{"compound": "W native oxide, modeled as a-WO₃ with 4.1 OH/nm²", "system": "reaction Ru(C6H6)(chd) → Ru(C6H6)* + chd (Ru(C6H6)(chd) = (benzene)(1,3-cyclohexadiene)ruthenium), 1.46 nm² cell", "method": "optB88-vdW//r²SCAN+rVV10", "remark": "not checked against measurements; its electronic state is in doubt; may be too low, as electrons probably enter the slab's coarsely sampled conduction band; one patch of a glass that a learned potential made", "reaction energy from the separated reactants to the separated products [eV]": 0.41}
{"compound": "amorphous SiO2 with 4.1 OH per nm²", "system": "reaction O-H* + O-ZrCl3* → (O)2ZrCl2* + HCl (later ligand exchange; following O-H* + ZrCl4 → O-ZrCl3* + HCl; the grafted Zr is bonded to one O and one OH of the surface), 1.45 nm² cell", "method": "r²SCAN+rVV10", "remark": "not checked against measurements; one patch of a glass that a learned potential made", "reaction energy to the separated products [eV]": 0.92, "ΔE_rxn (adsorbed products, before desorption) [eV]": 0.53, "E_des of the gaseous product [eV]": 0.38}